{"formula": "Ta2IrCo3Ni2", "sg": "Cmmm", "xc": "hybrid DFT (HSE06)", "E_f [eV/atom]": -0.26}
{"formula": "Ca2MgHgAs4", "sg": "I-4m2", "xc": "SOGGA", "remark": "doubtful: it includes the strain energy of another functional's geometry", "E_f [eV/atom]": -0.62}
{"formula": "ordered In0.25Al0.75Sb0.75As0.25", "sg": "P3m1, no. 156", "xc": "DFT (LDA)", "remark": "doubtful: it includes the strain energy of another functional's geometry", "E_f [eV/atom]": -0.16}
{"formula": "W2MoS6", "case": "two-dimensional structure", "xc": "MACE-MPA-0 (machine-learned potential)", "E_f [eV/atom]": -0.86}
{"formula": "Fe2B3", "sg": "Cmcm, no. 63", "xc": "r2SCAN+rVV10", "E_f [eV/atom]": -0.10}
{"formula": "ordered Cu2HgSn0.5Ge0.5O4", "sg": "Amm2, no. 38", "xc": "DFT-PBEsol", "E_f [eV/atom]": -0.76}
{"formula": "Sc2OsAu", "sg": "P4/mmm, no. 123", "xc": "PET-OMat-S (machine-learned potential)", "E_f [eV/atom]": -0.68}
{"formula": "SrAgIn", "sg": "P-62m, no. 189", "xc": "DFT-PBEsol", "E_f [eV/atom]": -0.39}